Calculated properties

When a (010) slab of PtPdTe4 [P21/c, monoclinic] (9.9 Å thick) is calculated with PBEsol, the surface energy γ is 0.45 J/m^2. We ran LDA on the (100) surface of Sc3Ga2N5 [C2/m] (7.0 Å film) and found that its calculated smallest valence-to-conduction band gap at the same k-point is 0.985 eV. When the (11-20) surface of hexagonal-diamond Ge [P63/mmc] (12.0 Å film, hydrogen-capped) is calculated with PBEsol, the surface formation energy with respect to the bulk and H2 molecules is 0.372 J/m^2. We ran PBEsol on Ni substituting for Zn (site 1 of 2) in MgZn4O5 [C2/m] (1 in 12) and found that its total spin magnetic moment of the cell is 2 Bohr magnetons and its maximum local spin moment is 1.514 Bohr magnetons. We ran PBEsol on antimony on the silicon site (site 4 of 4) in MoSi4C5 [P3m1, trigonal] (substituted fraction x = 1/16) and found that its near-Fermi-level density of states (DOS, window half-width ≈ 0.4 eV) is 0.232 states/eV per atom. We ran PBEsol on bromine on the sulfur site in sulvanite-type Cu3TaS4 (substituted fraction x = 1/16) and found that its length of lattice vector a is 5.461 Å, its mean dopant–neighbour distance over the 4 closest atoms is 2.696 Å and its ΔV/V (per-atom volumes) is 0.741 %. When a (100) slab of Pb4S2SeTe [C2/m, monoclinic] (7.0 Å thick) is calculated with HSE06@PBE, the valence band maximum below the vacuum level is 5.62 eV. When FeCoTe2 [P-4m2] is calculated with r2SCAN, the near-Fermi-level density of states (DOS, window half-width ≈ 0.2 eV) is 0.636 states/eV per atom and the average vF is 3.041 10⁵ m/s. When Co2PtNiAl4 [Amm2, orthorhombic] is calculated with PBE, the near-Fermi-level density of states (DOS, window half-width ≈ 0.4 eV) is 0.489 states/eV per atom, the spin polarisation in the vicinity of the Fermi level is -9.13 % and the maximum local spin moment is 0.806 Bohr magnetons. When a neutral sulfur antisite on the selenium site (site 4 of 4) in Pt3TeSSe4 [Cm, monoclinic] (supercell size: 27 atoms) is calculated with SCAN (remark: doubtful), the near-Fermi-level density of states (DOS, window half-width ≈ 0.4 eV) is 0.197 states/eV per atom. We ran PET-OMat-S+D3(BJ) (machine-learned potential) on a sheet of MoSeTe [P63mc, hexagonal] (thickness 1 layer) and found that its cleaving energy is 0.60 J/m^2. We ran PBEsol on a (0001) slab of MoPb2 [P6422, hexagonal] (7.6 Å thick) and found that its surface energy γ is 0.35 J/m^2. We ran PBE on lead on the antimony site (next to 2 Se and 4 Te) in a sheet of ScBiSb2Se3Te3 (substituted fraction x = 1/4) (remark: doubtful) and found that its total spin magnetic moment of the cell is 0.384 Bohr magnetons and its maximum local spin moment is 0.030 Bohr magnetons. We ran HSE06 on a (010) slab of ordered MgS0.6Se0.4 [Cm, monoclinic] (8.2 Å thick) and found that its calculated energy gap is 4.01 eV. When magnesium on the copper site in stannite-type Cu2CdSnS4 (Mg doping level: 12.5%) is calculated with PBEsol, the calculated width of the largest electronic gap close to EF is 0.445 eV and the calculated E_LUMO − E_HOMO is 0.000 eV. When undoped Cu2CdSnS4 (tetragonal, I-42m) is measured, the band gap is 1.39 eV. We ran r2SCAN on KNa [Pm-3m] (remark: doubtful) and found that its mixing enthalpy (reference states: K and Na, both in space group Im-3m) is 19.75 meV/atom. When AlInGa2Sb3As [Pm, monoclinic] is calculated with HSE06 (remark: doubtful: it includes the strain energy of another functional's geometry), the energy relative to the composition-weighted average of AlInGa2Sb4 and AlInGa2As4 in their Pm forms is 32.28 meV/atom. We ran PBE on palladium on the ruthenium site in marcasite-type RuSb2 [Pnnm, orthorhombic] (biaxial ε∥ = -2.4% on (001), doping level 1/8) and found that its length of lattice vector a is 5.874 Å, its length of lattice vector b is 6.581 Å, its length of lattice vector c is 3.330 Å, its mean dopant–neighbour distance over the 6 closest atoms is 2.667 Å and its ΔV/V (per-atom volumes) is 1.763 %. When the (100) surface of CaCo2P2 [I4/mmm] (3.9 Å film) is calculated with PET-OMat-S (machine-learned potential), the surface energy γ is 1.27 J/m^2. We ran PBE on a (110) slab of beta-SiC (H-capped slab of thickness 4.6 Å) and found that its electron affinity (EA) is 2.42 eV. When a (001) film of BaCl2 (approximately 9 Å thick, with I on the outermost Cl sites) is calculated with HSE06, the electron affinity (EA) is 1.82 eV. When a neutral Al vacancy (site 2 of 3) in GaAlP2 [P3m1] (36-atom cell, from the pure elements) is calculated with MACE-MPA-0+D3(BJ) (machine-learned potential), the ΔEf is 4.09 eV. We ran r²SCAN+rVV10 on Pb substituting for Bi in BiVS4 [P-6m2] (1 in 4) (remark: doubtful: it includes the strain energy of another functional's geometry) and found that its substitutional energy is 0.88 eV. When a (111) slab of W (10.9 Å thick) is calculated with PBEsol, the surface energy γ is 3.87 J/m^2. Measurements on W (Im-3m) find a mean surface energy of 2.9 J/m² (crystal-vapor).